Computed values

Compound  Space group  Method  Bulk modulus K [GPa]
NiCo4VS8  R3m  r2SCAN meta-GGA  123
CrP3O9  C2/c  r2SCAN+U  74
AlRh2Zr2  Immm  r2SCAN meta-GGA  162
Re4Ca11O24  I4_1  r2SCAN meta-GGA  100
Heusler SnNi2Lu  Fm-3m  r2SCAN meta-GGA  132
Bi6AgS9  C2/m  r2SCAN+rVV10  50
Al3RuZr2  P6_3/mmc  r2SCAN meta-GGA  145
IrRhCa2O6  C2/m  r2SCAN meta-GGA  175